Computed values

rev-vdW-DF2 gives the band of the N-Si stretch of SiH bonded to two N and O (mixed with the symmetric N-C stretch of CH3 bonded to N; one mode per cell) at the reacting site after the step Hf-O-H* + SiH(NMe2)3 → Hf-O-SiH(NMe2)2* + HNMe2 (earlier: HfCl4 binds at O-H and loses Cl as HCl, then H2O replaces the grafted group's Cl with OH, releasing HCl (three times)) on α-cristobalite SiO2(101) with 4.9 single silanols per nm² (1.6 nm² cell) (remark: not checked against measurements; the product may have lower forms) an IR intensity per cell with the field normal to the surface of 2.2 km/mol. r2SCAN meta-GGA predicts that Cl on S's site next to interstitial H in 2H-WS2 (space group P63/mmc) (2H polytype, at the measured lattice, charge 0, Cs symmetry, local vibrational mode: the highest of 6, mainly a stretch of W-H) has a change in harmonic wavenumber upon deuteration at the defect's H site of -679.8 1/cm and a harmonic H/D frequency ratio with the defect's H replaced by D of 1.410. r2SCAN meta-GGA predicts that a Ga atom (bonded to 4 O; 3.30 Å from the defect) at an O vacancy with one H 3.4 Å away (charge -1; as H on metal; the missing O was bonded to 1 Ga and 2 Zn; the metals nearest to the vacant site are Zn at 1.6 Å, Zn at 1.7 Å, Zn at 2.1 Å, Zn at 2.2 Å and Zn at 3.3 Å) in amorphous In-Ga-Zn oxide (In:Ga:Zn = 1:1:4) (remark: not checked against measurements; a learned potential made the glass; it may ionize in a larger cell; metals trap two of the electrons, and in HSE06 such forms are almost never as stable as charge +1; includes a lasting rearrangement of the glass; without the cell's charged background, about 0.2 eV higher per unit of positive charge; with the core hole its sign may differ) has a Ga 1s BE shift (initial state only) vs. mean Ga BE of the defect-free film of -0.06 eV and an initial-state chemical shift of the Ga 1s XPS binding energy from the same atom's defect-free value of 0.00 eV. r²SCAN+rVV10 gives the reaction Ge-Se + H2O → Ge-OH + H-Se of one molecule with one Ge-Se bond in amorphous GeSe (at one 2.43 Å bond picked for a low transition state, with the attacked Ge bonded to 2 Se and 2 Ge, and the leaving Se to 2 Ge at an angle of 94° to the bond, in the product) (remark: a learned potential made the glass) a Bader charge on the attacked Ge atom of 0.76 e, a Bader charge on the leaving Se atom of -0.19 e, a Bader charge of the molecule-derived O of -1.29 e and a Bader charge of the transferred hydrogen of -0.04 e.